compound, symmetry, system, functional, remark, highest Γ-point phonon frequency [cm-1]
In₂AsN, "P4/mmm, #123", under an applied pressure of 8 GPa, r2SCAN, without LO-TO splitting, 295
AgEuTeF, "P4/nmm, #129", -, HSE06, without LO-TO splitting, 251
titanium niobium germanide (TiNbGe₄), "F222, #22", -, HSE06, without LO-TO splitting, 291
Ag2CdGeSeTe3, Cm, -1% uniaxial strain along [100], SG4, without LO-TO splitting, 241
intermetallic TiMo₇, "P4/mmm, #123", (001) plane strained biaxially by -3%, r2SCAN, without LO-TO splitting, 323
intermetallic ZrWV₄, "F4̄3m, #216", -, PBEsol, without LO-TO splitting, 353
intermetallic RbKAuBi, "P2₁/m, #11", -, PBEsol, without LO-TO splitting, 153
intermetallic TiFe₂Co₂Au, "Imm2, #44", (001) plane strained biaxially by -1%, r2SCAN, doubtful; without LO-TO splitting, 340
intermetallic VRh, "Cmmm, #65", -, SevenNet-0 (machine-learned potential), without LO-TO splitting, 282
intermetallic WPd₂Ag, "P4/mmm, #123", (001) plane strained biaxially by -0.75%, MACE-MPA-0 (machine-learned potential), without LO-TO splitting, 171
RhNi2Mg3, P4/mmm, -, r2SCAN, without LO-TO splitting, 332
hafnium zirconium phosphide (Hf₂Zr₂P), "P3̄m1, #164", -, HSEsol, without LO-TO splitting, 394
strontium aluminum niobium oxide (Sr₂AlNbO₆), "I4/m, #87", -, r2SCAN, doubtful; without LO-TO splitting, 849
SnPb₂SSe₂, "P3̄m1, #164", (101̄0) plane strained biaxially by -2%, PBEsol, without LO-TO splitting, 208
AlBNAs, "Pmm2, #25", at the lattice parameters of AlBNP, PBEsol, without LO-TO splitting, 821
cesium barium tantalum oxide (CsBa₂TaO₅), "Immm, #71", -, MACE-MPA-0 (machine-learned potential), without LO-TO splitting, 624